Computed values

Q: What does r2SCAN on r2SCAN+rVV10 geometries give for an N atom (in N2O; bonded to N, and to C of the surface; accepting an H bond from O) of reacted N2O (turned into CH3N2O (with CH3 from the slab, on Si)) on low-cristobalite SiO2 (101) facet carrying trimethylsilyloxy groups at 2.4/nm² and OH at 2.4/nm² (coverage = 0.61/nm2) (remark: one of several forms of this termination; other products may be lower)?
A: The ground-state Bader charge of N is -0.46 e.

Q: What does r²SCAN give for a H interstitial (H_i) in rutile germanium oxide (P4_2/mnm) (in the lowest-energy configuration along its migration path) (remark: not checked against measurements)?
A: The relaxation volume at charge +1, Fermi level at the top of the valence band is 3.1 Å³ and the relaxation volume (charge state +1, electron reservoir at the CBM) is 11.3 Å³.

Task: estimate the HSE result for a substitutional Rh atom (Rh_Ge) in diamond-cubic germanium (N↑ − N↓ equivalent to 1 μB at q = 0 and 0 μB at q = -1).
Answer: ε(0/-1) − Ev 0.43 eV and Ec − ε(0/-1) 0.36 eV

Task: estimate the transition-state theory on rev-vdW-DF2//r2SCAN+rVV10 result for MoO2Cl2 adsorbed on a full inhibitor layer of (dimethylamino)trimethylsilane (bound by SiMe3(NMe2) + H* → SiC3H9* + C2H7N; 3.4 per nm²) on non-crystalline TiO2 with 4.1 surface OH groups per square nanometer (1.46 nm² slab cell, gas phase at 10 Pa) (remark: not checked against measurements; one patch of a glass that a learned potential made; with estimated vibrations).
Answer: log10 of the equilibrium site occupancy (fraction of sites) by the intact molecule at 400 °C, neglecting reactions -10.3

Task: estimate the HSE06 (relaxed in HSE06) result for one H sitting in an O vacancy of amorphous Ga-Zn oxide having Ga:Zn = 1:1 (mean across sites) (remark: a learned potential made the glass; not checked against measurements; leaves out levels buried in the valence band, so may be too shallow; some of its traps are shallow in r2SCAN, and may ionise in a larger cell).
Answer: ε_def − E_CBM (occupied Kohn-Sham level), q = -1 -1.61 eV

Q: What does RPBE give for the Σ11 (113)[1-10] symmetric tilt grain boundary in fcc Cu (pulled along its normal at 0 K with the lateral lattice held, 22-site bicrystal 2.5 Å across at its narrowest with boundaries 12 Å apart, 450 eV cutoff, strain counted from the clean bicrystal's length, tension positive)?
A: The normal stress σ at a strain of 0% is -0.5 GPa, the normal stress σ at a strain of 3% is 4.1 GPa, the normal stress σ at a strain of 6% is 7.8 GPa, the normal stress σ at a strain of 9% is 11.0 GPa, the normal stress σ at a strain of 12% is 13.4 GPa and the normal stress σ at a strain of 15% is 15.1 GPa.

Q: What does rev-vdW-DF2 give for the elementary step N2H4* + F* → NH2NH* + HF* on Ir(211)?
A: The d(N–H) at the transition state for the bond being cleaved is 1.42 Å, the dTS(H-F), forming bond is 1.07 Å, the absolute value of the transition-state imaginary frequency, frozen slab is 87 1/cm, the transition-state net Bader charge of the adsorbate is -0.29 e and the zero-point energy correction to the forward activation energy is -0.10 eV.

Task: estimate the scalar-relativistic PBE0 result for the Mn–In pair (neutral atoms, isolated) (ΔE = E_pair − ΣE_atom, lowest electronic state identified) (remark: not checked against measurements).
Answer: interaction potential at an internuclear distance of 1.3 Å 45.47 eV, interaction potential at an internuclear distance of 1.4 Å 30.41 eV, interaction potential at an internuclear distance of 1.5 Å 19.98 eV, interaction potential at an internuclear distance of 1.6 Å 13.13 eV, interaction potential at an internuclear distance of 1.8 Å 5.574 eV and interaction potential at an internuclear distance of 2 Å 2.242 eV

Q: What does r²SCAN give for the polar Pca2₁ phase of ZrO2 with 12.5 cat.% Lu and compensating vacancies on 3.12% of O sites (zero external stress, random alloy modelled by one Zr28Lu4O62 SQS) (remark: not checked against measurements)?
A: The average ion-clamped dielectric constant ε∞ is 4.87.

Task: estimate the a collision-limit estimate on PBE0-D3(BJ) result for the gas-phase reaction WCl5(CO) → WCl5 + CO (remark: not checked against measurements; spin-orbit coupling is treated only roughly).
Answer: common logarithm of an upper bound on the high-pressure-limit rate constant in s⁻¹ at 200 °C 12.0 and common logarithm of an upper bound on the high-pressure-limit rate constant in s⁻¹ at 300 °C 12.9

Q: What does rev-vdW-DF2 give for the CH3NH* → CH3* + NH* reaction on nickel-terminated δ-Ni2Si(100) (axes b < a < c)?
A: The d(C–N) at the transition state for the bond being cleaved is 2.00 Å, the absolute value of the transition-state imaginary frequency, frozen slab is 500 1/cm, the transition-state net Bader charge of the adsorbate is -0.85 e and the zero-point energy correction to the forward activation energy is -0.14 eV.

Task: estimate the ωB97M-V//ωB97X-D3(BJ) result for the gas-phase dissociation Si(allyl)F3 → Si(allyl)F2 + F (remark: not checked against measurements).
Answer: D_0 6.73 eV

Task: estimate the r2SCAN+rVV10 with HSE06 band edges result for Mg substituting for B (Mg_B) in h-boron nitride (remark: this method missed its lab check on levels).
Answer: zero-phonon energy for electron capture at a centre of charge 0 3.28 eV, relaxation energy for electron capture in charge state 0 0.54 eV, average phonon energy ⟨ħω⟩ for electron trapping at a defect of charge 0 111 meV, classical activation energy for non-radiative electron capture by a centre of charge 0 3.44 eV and luminescence band width at 300 K for capture of an electron by the defect with charge 0 0.59 eV

Q: What does HSE06 (partly with r2SCAN force constants) + T-matrix and Boltzmann transport give for Sb on Zn's site in wurtzite ZnO (P63mc) (charge +1, no free-carrier scattering, 1e20 defects/cm³, averaged over directions) (remark: the same calculation in r2SCAN missed its lab check on dopants that give free carriers; the defect's scattering is probably a little low)?
A: The reduction in lattice thermal conductivity at 300 K is 58 % and the thermal resistivity increment ΔW (300 K) is 25 m K/kW.

Task: estimate the one-shot HSE06 on r2SCAN+rVV10 orbitals and geometries result for a substrate-free ZrO2 film 5 cation layers thick, cut parallel to the (211) plane of the antipolar Pbca crystal (indexed in a 10.1 × 5.3 × 5.1 Å basis, double-sided H2O adsorption, 4 per side per 91 Å² cell) (remark: not checked against measurements; sensitive to the arrangement of H).
Answer: ionisation energy minus that of the adsorbate-free film (taken from the bulk valence band edge, mean of both sides) -1.00 eV

Q: What does r2SCAN+rVV10 give for coherently strained Zn on W(100) (coverage of 1 monolayer) (remark: the slab's magnetism may be an artefact)?
A: The work function (WF) is 4.35 eV, the min. distance, first deposited layer to substrate tungsten atoms is 2.66 Å, the net atomic charge from Bader analysis, per first-layer atom is -0.11 e and the magnitude of the Hirshfeld spin moment per top-layer atom is 0.00 μB.